Computed values

When DyCu2Ga2 (I4/mmm) (at the lattice parameters of DyCu2Si2) is calculated with BEEF-vdW (remark: doubtful), the density of states within about 0.2 eV of the Fermi level is 1.666 states/eV per atom. We ran r²SCAN on CsNa2TaSe4 (I-42m) and found that its lowest optical phonon at the zone centre (negative if imaginary) is 38.59 cm⁻¹. We ran GGA-PBEsol on AsSbSTe2 (Cm) and found that its mean distance from the As site to its 6 nearest neighbours is 2.939 Å. When GaAl2Sb3 (P3m1) (P3m1 order with 17% unlike pairs) is calculated with HSE, the formation energy is -0.3 eV per atom. When Y$_2$Co$_6$Al$_3$B (P$\bar{6}$m2) (ε_[0001] = -2%, uniaxial) is calculated with GGA-PBEsol (remark: doubtful), the energy relative to the unstrained cell is 1.863 meV/atom. We ran GGA-PBEsol on an ultrathin sheet of WS$_2$ (biaxial in-plane strain ε = +0.5%) and found that its electron affinity is 3.9 eV. We ran GGA-PBEsol on Nb6AgPd3 (Amm2) and found that its formation energy is -0.2 eV per atom. We ran vdW-DF3-opt2 on HfZrCuAuSn4 (Pmm2) and found that its density of states within about 0.2 eV of the Fermi level is 0.487 states/eV per atom.